Calculated properties

MgCoNi (space group Amm2) was studied in r2SCAN, with independent particles, where its film's extinction coefficient k at 365 nm equals 2.62 and its film's refractive index n at 365 nm equals 1.64.
Ba2Al2O5 (space group Pbca) was studied in DFT-HSE06, where its calculated least direct gap equals 5.56 eV, its calculated band gap with spin-orbit coupling equals 5.51 eV, its density equals 4.90 g/cm³ and its energy above competing phases equals 60 meV/atom.